Simulation summary

Within HSE, Sc2TiO5 [Pnma] is found to have a high-frequency dielectric constant of 4.55, an optical refractive index of 2.13, an optical anisotropy Δn of 0.135, an electronic zero-frequency reflectivity R(0) of 0.131 and an electronic polarisability of 11.5 Å³ per formula unit.

Y₄MnOSe₆ [#186] was studied in r2SCAN and PBEsol+U, where its high-frequency dielectric constant equals 9.14, its ε<sub>ionic</sub> equals 14.9, its optical refractive index equals 3.02, its optical anisotropy Δn equals 0.038, its electronic zero-frequency reflectivity R(0) equals 0.253 and its electronic polarisability equals 45.7 Å³ per formula unit.

12R-Mn<sub>3</sub>CeBa<sub>4</sub>O<sub>12</sub> was studied in HSE, where its high-frequency dielectric constant equals 5.00, its optical refractive index equals 2.24, its optical anisotropy Δn equals 0.201, its electronic zero-frequency reflectivity R(0) equals 0.146 and its electronic polarisability equals 38.3 Å³ per formula unit.

Within HSE, MgNiSiO4 [Pnma] is found to have a high-frequency dielectric constant of 3.11, an optical refractive index of 1.76, an optical anisotropy Δn of 0.003, an electronic zero-frequency reflectivity R(0) of 0.076 and an electronic polarisability of 7.04 Å³ per formula unit.

Within HSE, TiCa<sub>2</sub>O<sub>4</sub> [Fddd] is found to have a high-frequency dielectric constant of 3.23, an optical refractive index of 1.80, an optical anisotropy Δn of 0.054, an electronic zero-frequency reflectivity R(0) of 0.081 and an electronic polarisability of 10.2 Å³ per formula unit.

Rb2UO2Cl4·2H2O [P-1] was studied in r²SCAN, where its high-frequency dielectric constant equals 2.58, its ε<sub>ionic</sub> equals 3.00, its optical refractive index equals 1.60, its optical anisotropy Δn equals 0.096, its electronic zero-frequency reflectivity R(0) equals 0.054 and its electronic polarisability equals 24.6 Å³ per formula unit.

Within r2SCAN and HSE06, Eu<sub>3</sub>RbF<sub>10</sub> [Fm-3m] is found to have a high-frequency dielectric constant of 2.38, an ε<sub>ionic</sub> of 7.08, an optical refractive index of 1.54, an optical anisotropy Δn of 0.000, an electronic zero-frequency reflectivity R(0) of 0.046 and an electronic polarisability of 15.6 Å³ per formula unit.

Within HSE, ZnTiF6 [Fm-3m] is found to have a high-frequency dielectric constant of 2.23, an optical refractive index of 1.49, an optical anisotropy Δn of 0.000, an electronic zero-frequency reflectivity R(0) of 0.039 and an electronic polarisability of 8.08 Å³ per formula unit.

Sr<sub>3</sub>BO<sub>3</sub>As [P6<sub>3</sub>/mmc] was studied in HSE, where its high-frequency dielectric constant equals 4.46, its optical refractive index equals 2.11, its optical anisotropy Δn equals 0.096, its electronic zero-frequency reflectivity R(0) equals 0.128 and its electronic polarisability equals 20.1 Å³ per formula unit.

orthorhombic GaLaO<sub>3</sub> [Pnma] was studied in r²SCAN, where its high-frequency dielectric constant equals 4.63, its ε<sub>ionic</sub> equals 22.4, its optical refractive index equals 2.15, its optical anisotropy Δn equals 0.035, its electronic zero-frequency reflectivity R(0) equals 0.134 and its electronic polarisability equals 7.73 Å³ per formula unit.

C₄H₆CdClN₂O₄P [P1̄, no. 2] was studied in r2SCAN and r2SCAN+rVV10, where its high-frequency dielectric constant equals 2.98, its ε<sub>ionic</sub> equals 2.11, its optical refractive index equals 1.73, its optical anisotropy Δn equals 0.197, its electronic zero-frequency reflectivity R(0) equals 0.071 and its electronic polarisability equals 19.4 Å³ per formula unit.

BaZnTeO5 [C2/c] was studied in r²SCAN (remark: has imaginary modes), where its high-frequency dielectric constant equals 3.77, its optical refractive index equals 1.94, its optical anisotropy Δn equals 0.079, its electronic zero-frequency reflectivity R(0) equals 0.103, its electronic polarisability equals 13.2 Å³ per formula unit and its ω<sub>LO</sub>,max equals 771 cm⁻¹.

CaMnTe2 [P-3m1] was studied in r2SCAN+rVV10 and HSE06, where its high-frequency dielectric constant equals 7.70, its ε<sub>ionic</sub> equals 8.66, its optical refractive index equals 2.77, its optical anisotropy Δn equals 0.020, its electronic zero-frequency reflectivity R(0) equals 0.221 and its electronic polarisability equals 18.6 Å³ per formula unit.

Within HSE, Cr<sub>4</sub>Ga<sub>2</sub>O<sub>9</sub> [P-3c1] is found to have a high-frequency dielectric constant of 4.74, an optical refractive index of 2.18, an optical anisotropy Δn of 0.007, an electronic zero-frequency reflectivity R(0) of 0.137 and an electronic polarisability of 19.3 Å³ per formula unit.

Ba2ZnF6 [Cmce] was studied in HSE, where its high-frequency dielectric constant equals 2.43, its optical refractive index equals 1.56, its optical anisotropy Δn equals 0.001, its electronic zero-frequency reflectivity R(0) equals 0.048 and its electronic polarisability equals 10.4 Å³ per formula unit.

RbZn2(BO3)Br2 [R32] was studied in HSE, where its high-frequency dielectric constant equals 2.48, its optical refractive index equals 1.57, its optical anisotropy Δn equals 0.035, its electronic zero-frequency reflectivity R(0) equals 0.050 and its electronic polarisability equals 16.7 Å³ per formula unit.

Within r2SCAN+U and HSE06, CoSr<sub>3</sub>Sb<sub>2</sub>O<sub>9</sub> [C2/m] (remark: has imaginary modes) is found to have a high-frequency dielectric constant of 3.87, an optical refractive index of 1.97, an optical anisotropy Δn of 0.022, an electronic zero-frequency reflectivity R(0) of 0.106, an electronic polarisability of 22.4 Å³ per formula unit and an ω<sub>LO</sub>,max of 756 cm⁻¹.

Within HSE, In<sub>2</sub>HgS<sub>4</sub> thiospinel is found to have a high-frequency dielectric constant of 7.13, an optical refractive index of 2.67, an optical anisotropy Δn of 0.000, an electronic zero-frequency reflectivity R(0) of 0.207 and an electronic polarisability of 26.3 Å³ per formula unit.

Within r2SCAN+U and HSE06, CrNaRb<sub>2</sub>F<sub>6</sub> [Fm-3m] is found to have a high-frequency dielectric constant of 2.14, an ε<sub>ionic</sub> of 3.46, an optical refractive index of 1.46, an optical anisotropy Δn of 0.000, an electronic zero-frequency reflectivity R(0) of 0.035 and an electronic polarisability of 9.74 Å³ per formula unit.

KCuTe [P63/mmc] was studied in HSE, where its high-frequency dielectric constant equals 5.71, its optical refractive index equals 2.39, its optical anisotropy Δn equals 0.612, its electronic zero-frequency reflectivity R(0) equals 0.168 and its electronic polarisability equals 12.2 Å³ per formula unit.

Within r²SCAN, Bi<sub>3</sub>LuO<sub>6</sub> [R-3] is found to have a high-frequency dielectric constant of 5.21, an ε<sub>ionic</sub> of 28.6, an optical refractive index of 2.28, an optical anisotropy Δn of 0.105, an electronic zero-frequency reflectivity R(0) of 0.153 and an electronic polarisability of 23.5 Å³ per formula unit.

Ba3SrTa2O9 [P63/mmc] was studied in r²SCAN (remark: has imaginary modes), where its high-frequency dielectric constant equals 3.70, its optical refractive index equals 1.92, its optical anisotropy Δn equals 0.083, its electronic zero-frequency reflectivity R(0) equals 0.100, its electronic polarisability equals 28.2 Å³ per formula unit and its ω<sub>LO</sub>,max equals 833 cm⁻¹.

Within r2SCAN and r2SCAN+rVV10, InBa<sub>2</sub>SbS<sub>5</sub> [Cmc2<sub>1</sub>] (remark: has imaginary modes) is found to have a high-frequency dielectric constant of 6.46, an optical refractive index of 2.54, an optical anisotropy Δn of 0.297, an electronic zero-frequency reflectivity R(0) of 0.189, an electronic polarisability of 37.1 Å³ per formula unit and an ω<sub>LO</sub>,max of 344 cm⁻¹.

Within r²SCAN, In<sub>2</sub>Sr<sub>2</sub>O<sub>5</sub> [C2/m] is found to have a high-frequency dielectric constant of 4.02, an ε<sub>ionic</sub> of 9.97, an optical refractive index of 2.00, an optical anisotropy Δn of 0.033, an electronic zero-frequency reflectivity R(0) of 0.112 and an electronic polarisability of 16.0 Å³ per formula unit.

TiPdF<sub>6</sub> [R-3] was studied in r2SCAN and HSE06, where its high-frequency dielectric constant equals 2.75, its ε<sub>ionic</sub> equals 4.50, its optical refractive index equals 1.66, its optical anisotropy Δn equals 0.040, its electronic zero-frequency reflectivity R(0) equals 0.061 and its electronic polarisability equals 9.51 Å³ per formula unit.

Within r2SCAN and r2SCAN+rVV10, hexagonal antiperovskite Ba3SbN [P63/mmc] is found to have a high-frequency dielectric constant of 9.00, an ε<sub>ionic</sub> of 23.5, an optical refractive index of 3.00, an optical anisotropy Δn of 0.078, an electronic zero-frequency reflectivity R(0) of 0.250 and an electronic polarisability of 28.2 Å³ per formula unit.

Within r²SCAN, NaH<sub>2</sub>PO<sub>4</sub>·2H<sub>2</sub>O [P2<sub>1</sub>2<sub>1</sub>2<sub>1</sub>] is found to have a high-frequency dielectric constant of 2.16, an ε<sub>ionic</sub> of 2.92, an optical refractive index of 1.47, an optical anisotropy Δn of 0.045, an electronic zero-frequency reflectivity R(0) of 0.036 and an electronic polarisability of 8.83 Å³ per formula unit. Experiment gives it a refractive index of 1.4629 (at 589 nm).

C<sub>6</sub>H<sub>4</sub>Cu<sub>2</sub>N<sub>4</sub>S<sub>2</sub> [P2<sub>1</sub>/c] was studied in HSE, where its high-frequency dielectric constant equals 3.57, its optical refractive index equals 1.89, its optical anisotropy Δn equals 0.400, its electronic zero-frequency reflectivity R(0) equals 0.095 and its electronic polarisability equals 25.3 Å³ per formula unit.

PdMgTeO<sub>6</sub> [P-31c] was studied in r²SCAN, where its high-frequency dielectric constant equals 5.04, its ε<sub>ionic</sub> equals 5.33, its optical refractive index equals 2.25, its optical anisotropy Δn equals 0.515, its electronic zero-frequency reflectivity R(0) equals 0.147 and its electronic polarisability equals 13.8 Å³ per formula unit.

Within r²SCAN, Be<sub>2</sub>BaN<sub>2</sub> [I4/mcm] is found to have a high-frequency dielectric constant of 5.08, an ε<sub>ionic</sub> of 9.22, an optical refractive index of 2.25, an optical anisotropy Δn of 0.075, an electronic zero-frequency reflectivity R(0) of 0.148 and an electronic polarisability of 9.24 Å³ per formula unit.

Within r2SCAN and r2SCAN+rVV10, Cr2TiO8 [C2/c] is found to have a high-frequency dielectric constant of 3.97, an ε<sub>ionic</sub> of 8.06, an optical refractive index of 1.99, an optical anisotropy Δn of 0.579, an electronic zero-frequency reflectivity R(0) of 0.110 and an electronic polarisability of 17.9 Å³ per formula unit.

Ge<sub>2</sub>SeS [Pmc2<sub>1</sub>] was studied in HSE, where its high-frequency dielectric constant equals 11.4, its optical refractive index equals 3.37, its optical anisotropy Δn equals 0.131, its electronic zero-frequency reflectivity R(0) equals 0.294 and its electronic polarisability equals 16.6 Å³ per formula unit.